Simulation summary

monoclinic ordered Ge0.25Si0.75 [C2], neutral point defect F_i, 24-atom cell | HSEsol (remark: doubtful) | net spin moment of the cell: 0.239 μB | largest spin moment on one atom: 0.036 μB
Ba2SrTi3O9 [P4mm], Ga substituting for Ti (site 2 of 3), 1 in 6 | optB86b-vdW (remark: doubtful: the moment doesn't fit the electron count, so bands are partly filled on this k-mesh) | net spin moment of the cell: 0.524 μB | largest spin moment on one atom: 0.060 μB